Simulation summary

A germanium dopant on a tin site (GeSn) in CaMgSn in P4/nmm (substitution level 1/8) was studied in PBEsol+D3 (remark: doubtful: it includes the strain energy of another functional's geometry), where its substitution energy equals 0.06 eV. Within r2SCAN, Cl substituting for S (site 3 of 4) in Cd5HgS4Te2 in P1 (1 in 16) is found to have a substitution energy of 0.22 eV. An arsenic dopant on a tin site (AsSn) in L12 Pd3Sn in Pm-3m (substitution level 1/8) was studied in r2SCAN (remark: doubtful), where its substitution energy equals 1.33 eV. Within HSE06+D3(BJ), a phosphorus dopant on a selenium site (PSe) (site 2 of 4) in Hf2Se8SnZr in P2/m (substitution level 1/16) (remark: doubtful: it includes the strain energy of another functional's geometry) is found to have a substitution energy of 2.45 eV. Within HSE06+D3(BJ), a nitrogen dopant on a selenium site (NSe) (site 4 of 4) in S2Se4Zr3 in P3m1 (substitution level 1/16) (remark: doubtful: it includes the strain energy of another functional's geometry) is found to have a substitution energy of 1.77 eV. Within r²SCAN+rVV10, a gold dopant on a bismuth site (AuBi) (next to 3 S) in sulphotsumoite (Bi3STe2) (substitution level 1/18) is found to have a substitution energy of 1.62 eV. A tellurium dopant on a phosphorus site (TeP) (site 1 of 5) in Al5AsGaP5 in Pm (substitution level 1/10) was studied in r2SCAN, where its substitution energy equals 1.72 eV. An aluminum dopant on a tin site (AlSn) (next to 3 S and 3 Te) in Pb4S2Sn3Te5 in P1 (substitution level 1/6) was studied in vdW-DF-cx (remark: doubtful: it includes the strain energy of another functional's geometry), where its substitution energy equals 0.07 eV. Ta substituting for Pb in β-PbO2 in P42/mnm (1 in 8) was studied in r2SCAN (remark: doubtful), where its substitution energy equals -7.50 eV. A silver dopant on a hafnium site (AgHf) in CoHfSi in Pnma (substitution level 1/8) was studied in r2SCAN, where its substitution energy equals 2.85 eV. A zinc dopant on a titanium site (ZnTi) in karrooite (magnesium dititanate) (substitution level 1/12) was studied in r2SCAN, where its substitution energy equals 9.51 eV. Within r2SCAN, a selenium dopant on a tellurium site (SeTe) (next to 3 Cd and 1 Zn) in Cd5Te6Zn in I222 (substitution level 1/12) (remark: doubtful: it includes the strain energy of another functional's geometry) is found to have a substitution energy of -0.31 eV. Within HSE06, a platinum dopant on a zirconium site (PtZr) in BaZrO3 (barium zirconate) in I4/mcm (substitution level 1/8) (remark: doubtful) is found to have a substitution energy of 9.13 eV. Within SevenNet-l3i5 (machine-learned potential), a selenium dopant on a bismuth site (SeBi) (site 2 of 2) in BaBiO3 (barium bismuthate) in R3 (substitution level 1/8) is found to have a substitution energy of 0.58 eV. Within PET-OMAD-S (machine-learned potential), a tin dopant on an aluminum site (SnAl) (site 3 of 4) in Al7Rh2Ru5 in P2/m (substitution level 1/14) is found to have a substitution energy of 1.13 eV. Within rVV10, a mercury dopant on a silver site (HgAg) in AgCN4H4 in P-1 (substitution level 1/4) is found to have a substitution energy of 0.78 eV. A gold dopant on a rhodium site (AuRh) in Al3RhRu2 in P4/mmm (substitution level 1/4) was studied in PBEsol, where its substitution energy equals 0.99 eV. Within rev-vdW-DF2, Nb substituting for W (site 3 of 3) in W3ReSe8 in Pmm2 (1 in 6) is found to have a substitution energy of -1.30 eV. Within LDA, a silicon dopant on a boron site (SiB) in As5BGa2In2 in I-4m2 (substitution level 1/5) (remark: doubtful: it includes the strain energy of another functional's geometry) is found to have a substitution energy of -1.52 eV. A lanthanum dopant on a barium site (LaBa) in Ba2O6SnTi in Amm2 (substitution level 1/6) was studied in MACE-MPA-0 (machine-learned potential), where its substitution energy equals -1.76 eV. Within r²SCAN+D3(BJ)-ATM, a hydrogen dopant on an oxygen site (HO) in rhombohedral potassium niobate (substitution level 1/21) is found to have a substitution energy of 4.17 eV. Within r2SCAN, S substituting for O (site 1 of 9) in Zn3BPO7 in Cm (1 in 28) is found to have a substitution energy of 3.14 eV. Within PET-OMat-S (machine-learned potential), a strontium dopant on a lanthanum site (SrLa) (site 2 of 2) in La3ScY12 in P4/mmm (substitution level 1/6) is found to have a substitution energy of 0.57 eV. Y substituting for Ba in BaMg2Si2 in I4/mmm (1 in 5) was studied in PET-OMat-S (machine-learned potential), where its substitution energy equals 0.45 eV.